PBEsol on r²SCAN geometries predicts that lanthanum interstitial in amorphous Ti35Al15N50 (relaxation started from the biggest holes in the network, averaged over sites) (remark: not checked against measurements; a learned potential made the glass; an estimate, as the glass settled further at some sites) has a solution energy relative to bulk La of -0.70 eV.
r2SCAN predicts that zinc interstitial in amorphous Mo2C (relaxation started from the biggest holes in the network, averaged over sites) (remark: not checked against measurements; a learned potential made the glass) has a solution energy relative to bulk Zn of 1.57 eV.
r²SCAN+rVV10 on r²SCAN geometries gives iridium interstitial in amorphous La2Hf2O7 (-1 charge state, Fermi level at the middle of the gap, averaged over supercells using the most stable site in each) (remark: not checked against measurements; a learned potential made the glass) a solution energy relative to bulk Ir of 3.16 eV and a solution energy relative to a free iridium atom of -4.42 eV.
DD-PBE0 on r²SCAN geometries gives molybdenum interstitial in amorphous ZrO2 (+6 charge state, Fermi level at the middle of the gap, averaged over supercells using the most stable site in each) (remark: not checked against measurements; a learned potential made the glass) a solution energy relative to a free molybdenum atom of -5.49 eV.
r²SCAN on r²SCAN+rVV10 geometries predicts that one N2 molecule in GeS2 with an amorphous structure (lowest-energy solute site in one amorphous cell, centred 3.32 Å from the nearest atom of the solute-free host, minimum solute–host separation r(N–S) = 3.13 Å) (remark: not checked against measurements; a learned potential made the glass) has an insertion energy (from the gas phase, negative when bound) of 0.01 eV.
r2SCAN predicts that Ga on Ta's site in TaN in P-62m (the lowest of the inequivalent sites, rich limits set by the pure elements or spontaneous vacancies, ignoring other compounds) (remark: not checked against measurements; may not be converged with the cell's size) has a solution energy of Ga under Ta-rich conditions, relative to bulk Ga of 3.28 eV and a solution energy of Ga under N-rich conditions, relative to bulk Ga of 0.58 eV.
PBEsol on r²SCAN geometries gives interstitial Cr in TaC in Fm-3m (remark: not checked against measurements) a solution energy of Cr relative to bulk Cr of 7.08 eV.
RPBE on r²SCAN geometries predicts that nickel-site manganese in trinickel silicide in No. 221 (chemical potentials bounded by the elemental phases or spontaneous vacancy formation, competing compounds not considered) (remark: not checked against measurements) has a solution energy of Mn under Ni-rich conditions, relative to bulk Mn of 0.28 eV and a solution energy of Mn under Si-rich conditions, relative to bulk Mn of -0.29 eV.